Simulation summary

1. ZnAl2O4 spinel (Fd-3m), Se substituting for Al, 1 in 16: WC computed largest spacing between adjacent energy levels near the Fermi level 2.764 eV, computed ε(lowest unoccupied) − ε(highest occupied) 0.000 eV
2. BaCu₂O₂ (I4₁/amd), Ni_Cu defect, 1/12 substitution: vdW-DF ΔE_sub 0.6 eV
3. NaLi₂LaP₂(11-20) (P-3m1), 10.7 Å thick film: r²SCAN+SOC computed smallest valence-to-conduction band gap at the same k-point 1.432 eV
4. FePd2Cu (I4/mmm): HISS (remark: doubtful: the cells may be in different spin or electronic states, so their differences needn't come from the stated change) mean density of states in a window of roughly ±0.2 eV centred on EF 0.263 states/eV per atom, degree of spin polarisation around EF -38.33 %, maximum local spin moment 3.786 Bohr magnetons